First-principles data

1. an O vacancy near the interface of amorphous Al2O3 on amorphous InGaZn4O7, 2.2 Å into the amorphous InGaZn4O7 from interface 1: TASK (remark: one site in one model; a metastable level in HSE06; the glass itself may hold the carrier; the same calculation in HSE06 missed its lab check) transition level above valence band of amorphous InGaZn4O7 (+1/0) 0.60 eV
2. near-interfacial V_O defect with one N atom added, a-HfO₂ on a-InGaZn₄O₇, d_int = 1.0 Å (in a-HfO₂, from interface #1): TASK (remark: one site in one model; a metastable level in HSE06; includes a wider rearrangement of the stack; the same calculation in HSE06 missed its lab check) transition level above valence band of amorphous InGaZn4O7 (+1/0) 1.01 eV